Calculated properties

FrAgCu2Te2 (space group C2/m) / r2SCAN / electron effective mass 0.38 m_e